Simulation summary

| Formula | Symmetry | System | Method | Cleavage energy Ecl [J/m^2] |
|---|---|---|---|---|
| GaIn2Se3 | Cm, monoclinic | freestanding sheet, 1 layer | PBE+D3(BJ) | 0.3 |